{"compound": "Ti substituted on the Co site at the CoSi2 (fluorite) Σ3 (112)[1-10] symmetric tilt boundary", "system": "0.96 solute atoms/nm²", "method": "RPBE", "remark": "not checked against measurements", "segregation energy from the same sort of site in bulk CoSi2 (negative if bound) (most stable site) [eV]": -0.52}